First-principles data

Q: What does PBEsol give for ordered In0.8Al0.2P0.8Sb0.2 [Cm] (remark: doubtful: it relaxed to a cell whose proportions differ from the given one's by over 8%)?
A: The C44 is 24.30 GPa, the Poisson's ratio from the Hill-averaged bulk and shear moduli is 0.306, the Vickers hardness H_V from an empirical formula is 4.148 GPa, the polycrystalline P-wave velocity is 4.589 km s⁻¹, the transverse sound velocity v_t of the polycrystalline aggregate is 2.424 km s⁻¹ and the θ_D from elastic constants is 272.3 K.

Q: What does MS-B86bl give for Al2GaMg2 [P2/m]?
A: The density of states within about 0.2 eV of the Fermi energy is 0.392 states/eV per atom.

Q: What does LDA give for the (110) surface of Sr2RuH6 [Fm-3m] (10.6 Å film)?
A: The E_vac − E_CBM is 2.02 eV.

Task: estimate the r2SCAN result for a Cd-on-Al substitution (Cd_Al) in Al4CaMg [F-43m] (3.12% Cd-doped).
Answer: density of states within about 0.4 eV of the Fermi energy 0.465 states/eV per atom

Q: What does r2SCAN give for La2OSn (100) [P4/nmm] (9.4 Å thick layer)?
A: The electron work function is 2.62 eV.

Q: What does r2SCAN give for a neutral In-on-Ga antisite (In_Ga) (site 2 of 2) in Al2As7Ga2In3 [P1] (calculated in a cell of 28 atoms)?
A: The mean outward NN displacement Δr around the defect is 0.135 Å and the maximum host-atom displacement Δr_max is 0.156 Å.

Task: estimate the vdW-DF-cx result for a Sb-on-W substitution (Sb_W) in ordered TaW0.5Mo0.5S4 [P-6m2] (on 1 of 4 sublattice sites) (remark: doubtful: the cells may differ in a second way, such as a distortion that only some of them made, so their differences needn't come from the stated change).
Answer: density of states within about 0.4 eV of the Fermi energy 0.394 states/eV per atom

Q: What does r2SCAN give for the (10-10) surface of Zr3Ir2AuAl3 [P-62m] (18.9 Å film)?
A: The E_surf is 2.20 J m-2.

Q: What does HSE06 give for MoRh2Ti3 [P4/mmm]?
A: The density of states within about 0.2 eV of the Fermi energy is 0.456 states/eV per atom.

Q: What does r2SCAN give for an In-on-Sn substitution (In_Sn) (site 1 of 4) in ordered Sn0.4Si0.6 [Cm] (on 1 of 12 sublattice sites)?
A: The a is 13.90 Å, the b-axis length is 4.082 Å, the lattice parameter c is 10.27 Å, the doped-site bond distance d_avg, averaged over the 4 nearest neighbours is 2.585 Å and the ΔV/V (per-atom volumes) is -0.191 %.

Task: estimate the PBEsol result for Zn2Si2PAs3 [C2].
Answer: a 12.10 Å, b-axis length 5.544 Å, lattice parameter c 5.522 Å, crystal density 4.445 g/cm^3, average distance from each atom to its closest neighbor 2.326 Å and cell angle beta (conventional cell) 116.8 degrees

Task: estimate the vdW-DF-C09 result for a neutral vacant Zn site (Va_Zn) (next to 4 S) in Mg2S5TeZn4 [P3] (relative to the pure elements, supercell of 36 atoms) (remark: doubtful: it includes the strain energy of another functional's geometry).
Answer: E_form 4.02 eV

Q: What does PET-OMat-S (machine-learned potential) give for CoInIrSc [F-43m]?
A: The polycrystalline P-wave velocity is 4.735 km s⁻¹, the transverse sound velocity v_t of the polycrystalline aggregate is 2.444 km s⁻¹ and the θ_D from elastic constants is 322.4 K.

Task: estimate the PBEsol result for the (101) surface of HfCuGe2 [P4/nmm] (10.4 Å film).
Answer: density of states within about 0.2 eV of the Fermi energy 0.542 states/eV per atom

Task: estimate the PBEsol result for a (110)-oriented film of AlCa2Sr (film thickness ~8 Å, plane indexed on the ordered lattice, La replacing the outermost Ca atoms).
Answer: density of states within about 0.2 eV of the Fermi energy 1.288 states/eV per atom

Q: What does LDA give for thulium monosulfide (001) [Fm-3m] (5.5 Å thick layer) (remark: doubtful: it includes the strain energy of another functional's geometry)?
A: The E_surf is 0.85 J m-2.

Q: What does PBEsol give for melilite-type Ba2Ge2MgO7?
A: The V/N is 16.1 Å³/atom.

Task: estimate the r2SCAN+SOC result for a vanadium-on-Ta substitution in Ta3W5 [Im-3m] (on 1 of 12 sublattice sites) (remark: doubtful: it includes the strain energy of another functional's geometry).
Answer: substitution energy 0.28 eV

Q: What does r2SCAN give for the (110) surface of Ba3In2As4 [C2/m] (12.5 Å film)?
A: The E_vac − E_CBM is 2.82 eV.

Q: What does PET-OMat-S (machine-learned potential) give for a Pd-on-Pt substitution (Pd_Pt) (site 4 of 5) in Cu3Pt5 [P1] (on 1 of 15 sublattice sites)?
A: The substitution energy is 0.03 eV.

Q: What does r2SCAN give for the (100) surface of YFe4As2 [P42/mnm] (7.1 Å film)?
A: The density of states within about 0.2 eV of the Fermi energy is 0.541 states/eV per atom, the spin polarisation of the electronic states near the Fermi level is -28.54 % and the maximum spin magnetic moment on a single atom is 3.061 μ_B.

Task: estimate the PBE0+SOC result for Al2HgSe2 [C2/m] (remark: doubtful: the step to a band edge, which was taken from another method's bands, may not hold here).
Answer: calculated energy band gap 2.63 eV

Task: estimate the optB88-vdW result for the (110) surface of Ru4PdSi5 [P4/mmm] (6.2 Å film).
Answer: electron work function 5.17 eV

Task: estimate the PET-OMat-S (machine-learned potential) result for ordered TaPtAl0.25In0.75 [P-43m].
Answer: G_VRH 62.92 GPa, Hill-averaged Young's modulus 167.4 GPa, maximum zone-centre vibrational frequency of the computational cell 292.8 1/cm, E_mix (ref. TaPtAl and TaPtIn, both F-43m) 3.844 meV per atom, Poisson's ratio from the Hill-averaged bulk and shear moduli 0.331 and polycrystalline P-wave velocity 4.376 km s⁻¹